First-principles data

| formula | case | theory | remark | lower limit of the base-10 logarithm of the rate of uptake on TiSi2(001) relative to that on SiO2 at 150 °C | log10 of the TiSi2(001)/SiO2 uptake rate ratio, upper limit, at 150 °C |
|---|---|---|---|---|---|
| clean C54-type TiSi2(001) in comparison with amorphous SiO2 at a surface OH concentration of 4.1 per nm² | initial uptake of bis(acetylacetonato)dicarbonylruthenium with no inhibitor, precursor at 10 Pa | transition-state theory on r2SCAN+rVV10 (no better than guessing on published processes) | this method missed its lab check on sticking probabilities; first steps on ideal surfaces, not a film's selectivity; one patch of a glass that a learned potential made; the limits are for a further step that takes 1 s or no time; the slab has a lower form; this approach missed its lab check on selectivity; uptake on SiO2 is rough; uptake on TiSi2(001) may be too high | 5.9 | 11.0 |